First-principles data

Task: estimate the r2SCAN+rVV10 result for Ir(acac)3 adsorbed on bare Ir(111) (coverage 0.63 per nm², intact).
Answer: net charge of the adsorbed species by Bader partitioning -0.73 e and change in work function on adsorption (ΔΦ) -1.79 eV

Q: What does PBE0-D3(BJ)//ωB97X-D3(BJ) give for gaseous IrOI2 (name: diiodooxoiridium) (remark: not checked against measurements; probably a little low, as the bonds to iodine come out too short)?
A: The EA_vert is 2.51 eV and the E(neutral) − E(anion) at the anion's equilibrium geometry is 3.25 eV.

Task: estimate the r2SCAN meta-GGA result for an O atom (neighbours Zn at 1.97 Å (which has 4 O), Zn at 1.98 Å (4 O), In at 2.16 Å (6 O), In at 2.18 Å (5 O); 3.59 Å from the defect) at an O vacancy (charge +1; the missing O was bonded to 2 In and 1 Zn; nearest metals In at 2.0 Å, In at 2.0 Å, Zn at 2.2 Å, Zn at 3.1 Å and Ga at 3.1 Å) in low-density a-InGaZnO4 (ρ = 5.24 g/cm³) (remark: a learned potential made the glass; this form is never the stable one in HSE06).
Answer: spin-up minus spin-down s-electron count in the atomic PAW sphere 0.006 electrons and p-electron spin moment of the atom within its PAW sphere 0.039 electrons

Q: What does DFT (PBEsol) give for Ca/Si co-substituted wurtzite AlN with cation-site fractions of 12.5% Ca and 12.5% Si (σ = 0, single SQS configuration, Al36Ca6Si6N48)?
A: The longitudinal bulk acoustic wave velocity along the c axis, open circuit is 9.92 km/s.